Ga2W6N9 (space group P-62m); r²SCAN; compression modulus: 175 GPa
Cs2Rb6K6Si4Te3F24 (space group R-3m); r²SCAN; compression modulus: 18 GPa
NdCuBi2 (space group P4/nmm); r²SCAN+rVV10; compression modulus: 69 GPa
Co4Ge (space group R-3m); r²SCAN; compression modulus: 196 GPa
YFe11Si (space group P4/nmm); GGA-PBEsol; compression modulus: 155 GPa
In10Ga4Se21 (space group P31c); r²SCAN+rVV10; compression modulus: 32 GPa
AgCu3I4 (space group Pmn21); r²SCAN; compression modulus: 39 GPa
YZr4N6 (space group Cmcm); r²SCAN; compression modulus: 217 GPa
Bi3GeVMoO12 (space group Cc); r²SCAN; compression modulus: 113 GPa
LaAlTeO6 (space group P-31c); r²SCAN; compression modulus: 150 GPa
Fe17V2O4(PO4)11 (space group P1); r²SCAN+U; compression modulus: 95 GPa
LiCdAl3As4 (space group P-43m); r²SCAN; compression modulus: 66 GPa